crystal & case & functional & remark & result \\
\hline
O/GaAs(110) with 13.3 O atoms nm⁻² adsorbed on the originally clean surface & lateral cell area of 1.35 nm² & HSE06//r2SCAN+rVV10 & a rebuilt layer, which a real surface needn't reach; r2SCAN+rVV10 missed its lab check on level shifts & highest occupied state of the slab's upper half relative to the vacuum level -6.41 eV; CBM of the slab's upper half vs. vacuum -3.41 eV \\
4H polytype SiC(112̄0), adsorbed I coverage 1.9 nm⁻² on the initially clean surface & lateral cell area of 1.07 nm² & r2SCAN+rVV10 & this method missed its lab check on level shifts & highest occupied state of the slab's upper half relative to the vacuum level -5.44 eV; CBM of the slab's upper half vs. vacuum -4.44 eV \\
Ge(100)-(2×1):H,OH (one OH and one H per dimer, every OH on the same side of the row) after substituting F for 1.6 OH per nm² & lateral cell area of 1.28 nm² & HSE06//r2SCAN+rVV10 & r2SCAN+rVV10 missed its lab check on level shifts & highest occupied state of the slab's upper half relative to the vacuum level -5.80 eV; CBM of the slab's upper half vs. vacuum -4.04 eV \\
initially clean Si(111)-(2×2) adatom–rest-atom surface after adsorption of 7.8 I atoms per nm² & lateral cell area of 1.53 nm² & r2SCAN+rVV10 & a rebuilt layer, which a real surface needn't reach; this method missed its lab check on level shifts & highest occupied state of the slab's upper half relative to the vacuum level -5.22 eV; CBM of the slab's upper half vs. vacuum -4.17 eV \\
otherwise clean (101̄0) surface of wurtzite ZnO at an adsorbed hydrogen coverage of 6.0 atoms nm⁻² & lateral cell area of 1.34 nm² & HSE06//r2SCAN+rVV10 & - & highest occupied state of the slab's upper half relative to the vacuum level -7.43 eV; CBM of the slab's upper half vs. vacuum -4.55 eV \\
fluorinated rutile GeO2(110), with 5.6 terminal F and 5.6 bridging F per nm², after replacing 1.9 O per nm² by 2 F each & 1.07 nm² cell & HSE06//r2SCAN+rVV10 & a rebuilt layer, which a real surface needn't reach; sensitive to the slab's thickness & highest occupied state of the slab's upper half relative to the vacuum level -10.83 eV; CBM of the slab's upper half vs. vacuum -6.70 eV \\
initially uncovered monoclinic-phase HfO₂ (1̄11) facet following adsorption of 5.3 HF per square nanometre & lateral cell area of 1.31 nm² & r2SCAN+rVV10 & a rebuilt layer, which a real surface needn't reach & highest occupied state of the slab's upper half relative to the vacuum level -7.34 eV; CBM of the slab's upper half vs. vacuum -2.54 eV \\
fluorinated anatase TiO₂(001) with 4.7 terminal F per nm², after replacement of 0.8 O per nm² by 2 F each & lateral cell area of 1.28 nm² & HSE06//r2SCAN+rVV10 & a rebuilt layer, which a real surface needn't reach & highest occupied state of the slab's upper half relative to the vacuum level -9.73 eV; CBM of the slab's upper half vs. vacuum -5.78 eV \\
HF/fluorinated Y₂O₃(111) (bixbyite, 2.1 HF per nm² adsorbed on a surface with 3.1 bridging F per nm²) & lateral cell area of 1.94 nm² & HSE06//r2SCAN+rVV10 & - & highest occupied state of the slab's upper half relative to the vacuum level -6.31 eV; CBM of the slab's upper half vs. vacuum -1.15 eV \\
β-Si3N4(10-10) with 4.5 NH2 and 4.5 NH per nm², after replacing 4.5 NH2 per nm² by Br & 1.32 nm² cell & HSE06//r2SCAN+rVV10 & - & highest occupied state of the slab's upper half relative to the vacuum level -6.90 eV; CBM of the slab's upper half vs. vacuum -1.59 eV \\
TiO₂-terminated tetragonal SrTiO₃(001), initially clean, with 5.0 HBr nm⁻² adsorbed & lateral cell area of 1.21 nm² & HSE06//r2SCAN+rVV10 & a rebuilt layer, which a real surface needn't reach & highest occupied state of the slab's upper half relative to the vacuum level -8.04 eV; CBM of the slab's upper half vs. vacuum -4.89 eV \\
hydroxylated MgO(111), with 13.1 bridging OH per nm², after adsorbing 4.4 HCl per nm² & 0.92 nm² cell & HSE06//r2SCAN+rVV10 & a rebuilt layer, which a real surface needn't reach & highest occupied state of the slab's upper half relative to the vacuum level -7.94 eV \\
a rearranged form of fluorinated α-Al2O3(1-102), with terminal F and bridging F, after replacing 4.9 O per nm² by 2 F each & 1.22 nm² cell & HSE06//r2SCAN+rVV10 & a rebuilt layer, which a real surface needn't reach & highest occupied state of the slab's upper half relative to the vacuum level -10.15 eV; CBM of the slab's upper half vs. vacuum -2.81 eV \\
Br/InP(110) with 10.9 Br atoms nm⁻² adsorbed on the originally clean surface & lateral cell area of 1.47 nm² & r2SCAN+rVV10 & a rebuilt layer, which a real surface needn't reach; this method missed its lab check on level shifts & highest occupied state of the slab's upper half relative to the vacuum level -6.38 eV; CBM of the slab's upper half vs. vacuum -5.07 eV \\
F-covered AlN(0001) having three F atoms for each four uppermost Al, at an adsorbed HF coverage of 1.0 nm⁻² & lateral cell area of 1.00 nm² & r2SCAN+rVV10 & a rebuilt layer, which a real surface needn't reach; the polar slab has an unscreened field & highest occupied state of the slab's upper half relative to the vacuum level -8.94 eV; CBM of the slab's upper half vs. vacuum -3.97 eV \\
initially uncovered monoclinic-phase WO₃ (001) facet following adsorption of 1.8 HF per square nanometre & lateral cell area of 1.08 nm² & HSE06//r2SCAN+rVV10 & - & highest occupied state of the slab's upper half relative to the vacuum level -9.13 eV; CBM of the slab's upper half vs. vacuum -6.28 eV \\